First-principles data

Within DFT (r2SCAN), Co16BeAl15 (No. 65) is found to have a rigidity modulus of 133 GPa and a Young modulus of 317 GPa.

BaCuN (No. 15) was studied in r2SCAN+rVV10, where its rigidity modulus equals 23 GPa and its Young modulus equals 62 GPa.